DFT-r2SCAN predicts that AuGeTe (space group #31) has an E_form of 0.0 eV/atom.

DFT-HSE06 gives MgBeSe₂ (space group #122) a computed minimum direct band gap of 3.62 eV.

DFT-r2SCAN predicts that W5Si3 (space group I4/mcm) has an Ep,mid/Ep,max of the three principal plasma energies of 1, an α_sol (flat surface) of 39 %, a daylight transmittance at a film thickness of 200 nm of 0.00 %, a plasmonic quality factor −ε1/ε2 at 555 nm of 0.00, a reflectivity R(λ = 555 nm) of 52 % and a reflectance contrast between polarisations at 555 nm of 5 points.

r²SCAN+rVV10 gives BiTa₃O₉ (space group #62) a cell volume per atom of 12 Å^3/atom.

r²SCAN+rVV10 predicts that CaNi₅ (space group #191) has a hyperbolic window width ΔE of 0.00 eV, a chroma √(a*² + b*²) of 5, a CIE 1976 lightness (L*) of 82, a redness (a*) of 0.00, a b* value of 5 and a smallest principal value of ħω_p of 4.28 eV.

DFT-r2SCAN predicts that HfTa₂N (space group #129) has an a* − b* of 2.7.

DFT-r2SCAN gives Er₂CuGa (space group #123) a r2SCAN plasma frequency of 4.20 eV, a line resistivity at 8 nm linewidth and 300 K (square cross-section, r2SCAN) of 44.8 micro-ohm cm, a Ziman resistivity ρe-ph at T = 77 K (r²SCAN) of 7.64 micro-ohm cm, a Drude relaxation time at 300 K (r2SCAN) of 7.5 fs, a r2SCAN relative temperature coefficient of the electron-phonon resistivity, d(ln ρ)/dT, at 300 K of 0.345 % per K and a r2SCAN electrical resistivity anisotropy ratio (max/min) of 1.17.

DFT-r2SCAN gives Ca2HoMoO6 (space group P21/c) (remark: 4f moments left out; the magnetic order is undecided) a largest site-resolved magnetic moment of 0.52 μB, a μ0M of 0.09 T and an E(lowest non-FM order) − E(FM) of 0.0 meV per magnetic atom.

r²SCAN+U predicts that MnFe3O5 (space group Cmcm) has a compression modulus of 183 GPa.

DFT-r2SCAN predicts that Cu₂SiO₃ (space group #36) has a cell volume per atom of 12 Å^3/atom.

r²SCAN+rVV10 predicts that NaRh₆Sb₄ (space group #187) has a G-modulus of 52 GPa and a Young's modulus of elasticity of 140 GPa.

r²SCAN, of the electrons alone, at long wavelengths gives CaRh₂O₄ (space group #62) a RI of 2.803 and a birefringence magnitude of 0.181.

DFT-HSE06 predicts that wurtzite gallium(III) nitride has a computed minimum direct band gap of 3.20 eV. Measurements on it find a band gap of 3.4 eV (2H).

DFT-r2SCAN predicts that Sc2Cu2P3 (space group R-3m) has a G-modulus of 58 GPa and a Young's modulus of elasticity of 148 GPa.

DFT-HSE06 gives Y9U5O28 (space group P-1) an E_form of -3.6 eV/atom.

DFT-HSE06 predicts that Sr₃GeBr₂ (space group #71) has a computed minimum direct band gap of 0.47 eV, a ρ of 3.96 g/cm3 and an energy relative to competing phases of 9 meV atom⁻¹.